crystal & symmetry & system & functional & remark & result \\
\hline
orthorhombic Si2CN4 (silicon carbodiimide nitride) & Aea2 & W interstitial defect (W_i), each chemical potential set to the energy per atom of the pure element & HSE06 & a lower state may be missing; a hybrid suits this metal reservoir poorly; not checked against measurements & formation energy ΔEf with the Fermi level at the center of the bandgap 3.31 eV; favoured charge state with the Fermi energy at the middle of the band gap 0.00 e; formation energy E_f of the defect with charge +3 for a Fermi level at the top of the valence band -0.11 eV; formation energy E_f of the defect with charge +2 for a Fermi level at the top of the valence band 0.28 eV; formation energy E_f of the defect with charge +1 for a Fermi level at the top of the valence band 1.34 eV; formation energy E_f of the defect with charge 0 for a Fermi level at the top of the valence band 3.31 eV \\
c-boron nitride & - & vanadium hopping between interstitial positions, path: the lowest for long-range travel, charge +2 & r2SCAN & a change of spin could lower the barrier; not checked against measurements & Em 2.17 eV \\
monoclinic zirconium(IV) oxide & P21/c & As replacing Zr (AsZr), spin state with total moment 0 μB for defect charge +1 and 1 μB for defect charge 0 & HISS & one charge is never the lowest (negative U); one vibration describes it poorly; the carrier changes its orbital on the way; from an extrapolated curve; such barriers missed their lab check, and real ones can be far lower & classical barrier to electron trapping by the defect in charge state +1, from configuration-coordinate curves 0.01 eV \\
diamond-cubic germanium & - & N–Ga complex (NGe–GaGe), at the measured lattice, charge -1, spin 1/2, about C3v symmetry, nucleus: Ge with 4 Ge at 2.45 to 2.46 Å, 9.67 Å from the atom with the most spin, mean of 3 alike & HSE06 & the cell is far too small for this state; sensitive to the k-mesh; rough, as it's sensitive to the k-mesh; the isotropic part lacks core polarization & germanium-73 hyperfine tensor eigenvalue closest to zero -6.08 MHz; ⁷³Ge hyperfine principal value A2 (ordered by magnitude) -6.08 MHz; ⁷³Ge principal hyperfine coupling constant (largest in magnitude) -6.52 MHz \\